DFT results

According to B2GP-PLYP-D3(BJ)//ωB97X-D3(BJ), the Cl-loss channel forming ZrCl2Br⁻ in DEA to gaseous ZrCl3Br (remark: not checked against measurements; a ground state's spin is unsure) has a 0 K thermochemical threshold energy of 3.61 eV.

According to ωB97M-V//ωB97X-D3(BJ), the gas-phase dissociative electron attachment e⁻ + C2HF3 → CHF=CF⁻ + F (parent molecule: trifluoroethylene) (remark: not checked against measurements) has a 0 K thermochemical threshold energy of 3.46 eV.

According to PBE0-D3(BJ)//ωB97X-D3(BJ), the polar dissociation of an isolated Co(CO)(NO)(PF3) molecule to Co(CO)(PF3)⁺ and NO⁻ by electron impact (remark: not checked against measurements) has a 0 K thermochemical threshold energy of 8.47 eV.

At the ωB97M-V//ωB97X-D3(BJ) level, dissociative electron attachment to gas-phase CrOF3 yielding O⁻ and CrF3 (remark: not checked against measurements; unsure, as CCSD(T) disagrees) shows a 0 K thermochemical threshold energy of 1.94 eV.

At the r²SCAN-D4//ωB97X-D3(BJ) level, the gas-phase dissociative ionization e⁻ + IrCp(CNMe) → Ir(CNMe)⁺ + Cp + 2 e⁻ (CNMe: methyl isocyanide) (remark: not checked against measurements; a ground state's spin is unsure) shows a 0 K thermochemical threshold energy of 10.64 eV.

According to r²SCAN-D4//ωB97X-D3(BJ), the gas-phase dissociative ionization e⁻ + EtOH → CH3CHOH⁺ + H + 2 e⁻ (parent molecule: ethanol) has a 0 K thermochemical threshold energy of 10.56 eV.

According to r²SCAN-D4//ωB97X-D3(BJ), the gas-phase dissociative ionization e⁻ + Ti(NMe2)3 → Ti(NMe2)2 + NMe2⁺ + 2 e⁻ (remark: not checked against measurements; a ground state's spin is unsure; the ion is taken intact, though it has a lower isomer) has a 0 K thermochemical threshold energy of 12.02 eV.

At the B2GP-PLYP-D3(BJ)//ωB97X-D3(BJ) level, the gas-phase ion-pair formation e⁻ + Al(vinyl)Cl → AlCl⁻ + C2H3⁺ + e⁻ (remark: not checked against measurements) shows a 0 K thermochemical threshold energy of 10.32 eV.

According to r²SCAN-D4//ωB97X-D3(BJ), O-atom loss on electron ionization of gaseous ClNO (products: NCl⁺ + O + 2 e⁻) (remark: not checked against measurements) has a 0 K thermochemical threshold energy of 16.38 eV.

At the r²SCAN-D4//ωB97X-D3(BJ) level, the gas-phase dissociative ionization e⁻ + MoCl(NMe2) → Mo(NMe2) + Cl⁺ + 2 e⁻ (remark: not checked against measurements) shows a 0 K thermochemical threshold energy of 17.63 eV.

According to B2GP-PLYP-D3(BJ)//ωB97X-D3(BJ), the gas-phase electron-impact dissociative ionization AlOCl + e⁻ → Cl⁺ + AlO + 2e⁻ (remark: not checked against measurements) has a 0 K thermochemical threshold energy of 17.39 eV.

At the PBE0-D3(BJ)//ωB97X-D3(BJ) level, the gas-phase dissociative electron attachment e⁻ + ZnEt(OtBu) → ZnEt + OtBu⁻ (remark: not checked against measurements) shows a 0 K thermochemical threshold energy of 1.93 eV.